formula; symmetry; functional; result
Cs2SrU3Se8; R3m; r2SCAN+rVV10 shifted to the HSE06 gap; "refractive index at long wavelengths 2.20; electronic permittivity 4.84; refractive index at 589 nm 2.51; birefringence at long wavelengths 0.400; birefringence at 589 nm 0.759; onset of direct absorption at 1 per μm 2.56 eV"
In2AsP; I-42d; r2SCAN+rVV10 shifted to the HSE06 gap; "refractive index at long wavelengths 3.21; electronic permittivity 10.3; refractive index at 589 nm 3.60; birefringence at long wavelengths 0.001; birefringence at 589 nm 0.000; onset of direct absorption at 1 per μm 0.97 eV"
Li2SiF6; P321; r2SCAN shifted to the HSE06 gap; "refractive index at long wavelengths 1.38; electronic permittivity 1.89; refractive index at 589 nm 1.38; birefringence at long wavelengths 0.005; birefringence at 589 nm 0.005; Abbe number 160"
SmHS; P-6m2; r2SCAN shifted to the HSE06 gap; "refractive index at long wavelengths 2.60; electronic permittivity 6.76; refractive index at 589 nm 2.76; birefringence at long wavelengths 0.046; birefringence at 589 nm 0.076; onset of direct absorption at 1 per μm 3.06 eV"
Y2Te4SO14; P-1; r2SCAN shifted to the HSE06 gap; "refractive index at long wavelengths 1.96; electronic permittivity 3.84; refractive index at 589 nm 2.00; birefringence at long wavelengths 0.106; birefringence at 589 nm 0.118; Abbe number 31"
Hg3GeO2F6; P-3m1; r2SCAN+rVV10 shifted to the HSE06 gap; "refractive index at long wavelengths 1.72; electronic permittivity 2.97; refractive index at 589 nm 1.76; birefringence at long wavelengths 0.160; birefringence at 589 nm 0.178; Abbe number 31"
C17H15NO4; P1; r2SCAN+rVV10 shifted to the HSE06 gap; "refractive index at long wavelengths 1.81; electronic permittivity 3.29; refractive index at 589 nm 1.88; birefringence at long wavelengths 0.389; birefringence at 589 nm 0.468; Abbe number 15"
Na2TiO2F; C2/m; r2SCAN+U shifted to the HSE06 gap; "refractive index at long wavelengths 1.78; electronic permittivity 3.19; refractive index at 589 nm 1.86; birefringence at long wavelengths 0.142; birefringence at 589 nm 0.248; onset of direct absorption at 1 per μm 2.51 eV"
TlAgPb2Cl6; R3; r2SCAN shifted to the HSE06 gap+SOC; "refractive index at long wavelengths 2.06; electronic permittivity 4.25; refractive index at 589 nm 2.16; birefringence at long wavelengths 0.045; birefringence at 589 nm 0.053; Abbe number 14"
Tl3InBr4; I4/mmm; r2SCAN+rVV10 shifted to the HSE06 gap; "refractive index at long wavelengths 2.27; electronic permittivity 5.15; refractive index at 589 nm 2.49; birefringence at long wavelengths 0.004; birefringence at 589 nm 0.009; onset of direct absorption at 1 per μm 2.06 eV"
lanthanum(III) telluride (La2Te3); Pnma; r2SCAN+rVV10 shifted to the HSE06 gap; "refractive index at long wavelengths 3.17; electronic permittivity 10.0; refractive index at 589 nm 3.43; birefringence at long wavelengths 0.080; birefringence at 589 nm 0.113; onset of direct absorption at 1 per μm 1.26 eV"
Na2TiTe3O12; C2/m; r2SCAN shifted to the HSE06 gap; "refractive index at long wavelengths 1.85; electronic permittivity 3.41; refractive index at 589 nm 1.90; birefringence at long wavelengths 0.085; birefringence at 589 nm 0.104; Abbe number 23"